Simulation summary

At the r²SCAN level, TiMnPt$_{2}$ (I4/mmm) shows a largest atom-resolved magnetic moment of 4.00 Bohr magnetons, a saturation magnetic polarisation J$_{s}$ of 0.00 T, a magnitude of the spin polarisation of the Fermi-level density of states of 0.00 % and a ferromagnetic stabilization energy relative to the lowest competing magnetic order of -35 meV per magnetic atom. According to r²SCAN, U$_{2}$O$_{2}$Se (P$\bar{3}$m1) has a calculated energy band gap of 0.00 eV. According to the study of a defect (r2SCAN, against HSE06's band edges), the point defect Co$_{\mathrm{i}}$ in La$_{3}$ScO$_{6}$ (R$\bar{3}$) has a ΔE$_{f}$ of the defect at midgap under optimal growth conditions for its formation of 2.13 eV and an interstitial formation energy at mid-gap (elemental reference) of 2.13 eV. At the the study of doping limits (r2SCAN, against HSE06's band edges) level, Sr$_{3}$Sn$_{2}$O$_{7}$ (Cmcm) shows an n-type doping limit below the conduction band minimum of -0.22 eV and a p-type Fermi level limit above E$_{v}$ of 1.11 eV. At the r²SCAN level, the (112) surface plane of D022 NbPd$_{3}$ shows an electron work function of 4.83 eV. According to r²SCAN, the (151) surface plane of LaSn$_{2}$ (Cmmm) (remark: on (151), N next to La, H to La and Sn) has a r²SCAN barrier height E$_{b}$ for dissociative chemisorption of gaseous NH$_{3}$ of 0.39 eV, a r2SCAN activation energy for dissociation of adsorbed NH$_{3}$ of 1.27 eV, a r²SCAN transition state energy for dissociative chemisorption of NH$_{3}$ of 0.393 eV and a r2SCAN energy of NH$_{3}$ fragments coadsorbed on neighboring sites of -0.22 eV. At the a search for surface states (r2SCAN) level, CuAu-ordered In$_{0.5}$Al$_{0.5}$As (remark: may differ on a face or cut of like energy) shows a calculated extent of unoccupied surface states into the band gap of 0.10 eV, a calculated extent of occupied surface states into the band gap of 0.02 eV and a calculated total extent of surface states into the band gap of 0.12 eV. At the r²SCAN level, the (13$\bar{4}$0) surface plane of Ta$_{3}$Se$_{4}$ (P6$_{3}$/m) shows an electron work function of 4.49 eV.